According to vdW-DF2, tetragonal ScAlN2 [P-4m2, #115] has a cell volume per atom of 13 A^3/atom. At the HSE level, HfNb2Si2C5 [R3m] shows a cell volume per atom of 13 A^3/atom. At the MACE-MPA-0 (machine-learned potential) level, cubic NbRu2Ge [Fm-3m, #225] shows a cell volume per atom of 15 A^3/atom. According to OFR2, Fr2LuAgI3Br3 [Fmm2] has a cell volume per atom of 38 A^3/atom.